Calculated properties

- Ca<sub>5</sub>Ga (space group P4/mmm), (110) face, 10.6 Å thick layer: vdW-DF3-opt2 workfunction 3.0 eV
- Ga3Al2N3As2 (space group R3m), Sn substituting for As (next to 4 Ga), 12.5% Sn: PBEsol (remark: doubtful) DOS near E<sub>F</sub> (about ±0.4 eV) 0.206 states/eV per atom
- Zn<sub>8</sub>AgSe<sub>9</sub> (space group P1), short dopant–dopant distance: optB88-vdW (remark: doubtful: it includes the strain energy of another functional's geometry) pair binding energy (negative = bound) -0.190 eV
- CuIrS<sub>2</sub> (space group R-3m), (11-20) face, 14.3 Å thick layer: optB86b-vdW VBM depth below vacuum 5.4 eV